Simulation summary

At the DD-RSH-CAM level, a Pt interstitial defect (Pt<sub>i</sub>) in ordered GeSe<sub>0.25</sub>S<sub>0.75</sub> (space group P-1) (an ordered alloy) shows a d<sub>min</sub>(Pt–Ge), q = +2 of 2.33 Å and a d<sub>min</sub>(Pt–S), q = 0 of 2.28 Å.